Computed values

| compound | symmetry | functional | formation energy from the elements [eV atom⁻¹] | observed |
|---|---|---|---|---|
| tellurium trioxide | #167 | r2SCAN+rVV10 | -1.0 | formation enthalpy = -348 kJ/mol (298 K) |
| Cs2Na2HfO4 | Ibam | r2SCAN+rVV10 | -2.3 | - |
| Ba2P2S6 | P21/c | r2SCAN+rVV10 | -1.4 | - |
| Hf9C2N8 | P-1 | DFT (r2SCAN) | -1.8 | - |
| Pd4InAl | P21/m | r2SCAN+rVV10 | -0.7 | - |
| CrHfNb10Te16 | #6 | DFT (r2SCAN) | -0.6 | - |
| silicon monoselenide | #63 | vdW-DF-cx | -0.2 | - |
| NaHoTi2O6 | #31 | DFT (r2SCAN) | -3.3 | - |